When HfZrIr₃Ni₃ (space group Pmmm) (2/2 SL) is calculated with r²SCAN, the electronic density of states near the Fermi level (within about 0.4 eV) is 0.761 states/eV per atom.
We ran HSE on CoPdMn2 (space group R-3m) and found that its electronic density of states near the Fermi level (within about 0.4 eV) is 0.389 states/eV per atom, its degree of spin polarisation around EF is -38.43 % and its maximum local spin moment is 4.214 Bohr magnetons.
When A15 Mo₃Ga (space group Pm3̄n) is calculated with r²SCAN (remark: doubtful: the k-mesh, or the interpolation on it, may be too coarse), the electronic density of states near the Fermi level (within about 0.4 eV) is 0.438 states/eV per atom.
When TaTiIr₁₀ (space group Pmma) (2/2 SL) is calculated with GGA-PBEsol, the electronic density of states near the Fermi level (within about 0.4 eV) is 0.734 states/eV per atom.
We ran r²SCAN on K₂NbCl₂Br₄ (space group C2/m) and found that its electronic density of states near the Fermi level (within about 0.4 eV) is 0.768 states/eV per atom.
We ran PBEsol+SOC on Ba₂Mg₄CoPt (space group Amm2) (1/1 SL) and found that its electronic density of states near the Fermi level (within about 0.4 eV) is 0.794 states/eV per atom, its maximum local spin moment is 0.353 Bohr magnetons and its largest magnitude of the atomic orbital moment μL is 0.036 Bohr magnetons.
We ran optPBE-vdW on Au₂MnRhS₄ (space group P2) (1/1 SL) and found that its electronic density of states near the Fermi level (within about 0.4 eV) is 0.391 states/eV per atom, its degree of spin polarisation around EF is -73.93 % and its maximum local spin moment is 1.949 Bohr magnetons.
When Pd2CuNiIn4Bi2 (space group P3m1) (2 + 2 superlattice) is calculated with mBEEF, the electronic density of states near the Fermi level (within about 0.4 eV) is 0.439 states/eV per atom.
When Zr₈Rh₂FeNi (space group P422) (1/1 SL) is calculated with GGA-PBEsol, the electronic density of states near the Fermi level (within about 0.4 eV) is 1.278 states/eV per atom.
When PdAgAuSe (space group C2/m) (2 + 2 superlattice) is calculated with r²SCAN, the electronic density of states near the Fermi level (within about 0.4 eV) is 0.258 states/eV per atom.
When W₂Ag₂CuAl₃ (space group P4mm) is calculated with HSE (remark: doubtful: the average over energy may be far from the value at the Fermi level itself, and can even change the other way), the electronic density of states near the Fermi level (within about 0.4 eV) is 0.409 states/eV per atom.
When LiCu₂Pd₂In (space group P4̄m2) (2/2 SL) is calculated with vdW-DF, the electronic density of states near the Fermi level (within about 0.4 eV) is 0.346 states/eV per atom.